cluster of 5 manganese atoms on the bare (001) face of C54 TiSi₂ / r²SCAN+rVV10 (remark: the thin slab distorts; the surface is metastable, as it has a lower form; this method missed its lab check; reactions weren't searched for, so a lower one may exist) / ΔE (surface-bond-breaking vs lowest-energy intact configuration) -1.95 eV
bare anatase TiO2(101), reaction SiH(NMe2)3 → SiH(NMe2)2* + NMe2* (dissociative adsorption), 1.16 nm² cell / RPBE//r²SCAN+rVV10 (remark: not checked against measurements) / E(pre-reaction complex) − E(surface) − E(gas-phase reactant) 0.72 eV / reaction energy ΔEr with respect to the isolated reactants 0.70 eV / reaction energy from the separated reactants to the product, at the best site found 0.40 eV
interstitial-type Ag defect near the boundary of non-crystalline HfO₂ on non-crystalline InGaZn₄O₇, in a-InGaZn₄O₇, 3.7 Å from interface 2, nearest neighbours 4 O (q = +5) and 3 O + 3 Zn (q = +1) / TASK (remark: one site in one model; the glass itself may hold the carrier; includes a wider rearrangement of the stack; involves a charge at which the stack's own anions bond to each other; the defect moves or rebonds away from this site; its depth differs with its charge) / thermodynamic charge-state transition energy (+3/+1) measured from the valence band top of amorphous InGaZn₄O₇ 0.04 eV
monoclinic HfO₂ (space group P2₁/c), Y–Li complex (Y_Hf–Liᵢ), charge -1, spin 1/2, about C1 symmetry, nucleus: Hf with 7 O at 2.08 to 2.26 Å, 3.21 Å from the atom with the most spin / HSE (remark: hardly checked against measurements for such a metal; this charge is never the stable one; the orbital term is left out, and may be large; the isotropic part lacks core polarization) / ¹⁷⁷Hf principal hyperfine coupling constant (smallest in magnitude) -4.46 MHz / ¹⁷⁷Hf principal hyperfine coupling constant (middle by magnitude) -20.1 MHz / principal component of A(¹⁷⁷Hf) with the largest absolute value -22.8 MHz
Zr(C2H5)F3 adsorbed on Al-terminated D023-ZrAl3(110) / rev-vdW-DF2 / r_max(Zr–F), adsorbate-internal bonds 2.15 Å
β-Si₃N₄(0001) covered with OH (6.0 nm⁻²) and NH (6.0 nm⁻²), band of the Si-O stretch of O bonded to Hf and Si (mixed with the Hf-O stretch of O bonded to Hf and Si; one mode per cell) at the reacting site after the step O-H* + HfCl4 → O-HfCl3* + HCl, lateral cell size 1.5 nm² / GGA-PBEsol (remark: not checked against measurements; the product may have lower forms; rough, from few k-points) / per-cell infrared absorption intensity summed over x and y in the surface plane 170 km/mol
low quartz (SiO₂), Ge–Cu complex (Ge_Si–Cuᵢ), most stable configuration of each charge state / HSE (remark: not checked against measurements) / (2+/1+) double donor level above the valence band 1.50 eV
polar orthorhombic (Pca21) Hf0.5Zr0.5O2 with Zn on 3.12% of the cation sites and compensating vacancies on 1.56% of the O sites, (001) film at -2% biaxial strain, one quasi-random Zr16Hf15ZnO63 cell, uniform polarization reversal through the tetragonal structure / HSE06 on r²SCAN+rVV10 geometries (remark: not checked against measurements) / ferroelectric switching energy barrier 46.7 meV per formula unit
amorphous form of In₂O₃, In atom (neighbours O at 2.09, 2.19, 2.21, 2.22 and 2.29 Å; H at 1.87 Å; nearest metal In at 3.02 Å; 1.87 Å from the defect) at an O vacancy with one H 2.6 Å away (charge -1; as H on metal; the missing O was bonded to 4 In; the metals nearest to the vacant site are In at 1.8 Å, In at 2.1 Å, In at 2.3 Å, In at 3.0 Å and In at 3.9 Å) / r²SCAN ΔSCF (remark: not checked against measurements; a learned potential made the glass; it may ionize in a larger cell; metals trap two of the electrons, and in HSE06 such forms are almost never as stable as charge +1; without the cell's charged background, about 0.2 eV higher per unit of positive charge) / indium 3d core-level binding energy minus its mean value in the film without defects -0.25 eV
tetragonal SrTiO₃(001) with a TiO₂ top layer, originally bare, after O-to-Cl substitution of 5.0 O per nm² at 2 Cl per replaced O, reaction O(surface) + Cl2(g) → 2 Cl(surface) + 1/2 O2(g), lateral cell area of 1.21 nm² / r²SCAN+rVV10 (remark: not checked against measurements; a rebuilt layer, which a real surface needn't reach) / avg. reaction energy, zero to current coverage -0.98 eV
the reaction Mo(PhEt)2* → Mo(PhEt)* + PhEt* on Mo(110) precovered with 9.1 NH per nm², 1.75 nm² cell, PhEt: ethylbenzene / optB88-vdW//rev-vdW-DF2 (remark: the same calculation in rev-vdW-DF2 missed its lab check on clean surfaces' barriers; the layer has a lower arrangement that the search missed; the path may rise further; only an estimate, as no saddle converged) / apparent activation energy relative to the gas-phase reactant 0.73 eV
rutile SnO₂ (space group P4₂/mnm), Bi incorporated on the Sn sublattice (Bi_Sn), charge 0, spin 1/2, about D2h symmetry, nucleus: Sn with 6 O at 2.05 to 2.08 Å, 3.25 Å from the atom with the most spin, mean of 2 alike / r²SCAN on HSE06 geometries / Voronoi spin population of the atom 0.003 electrons